formula  symmetry  functional  calculated band gap [eV]
As3 Bi1 Ti2  Fmm2  LDA  0.00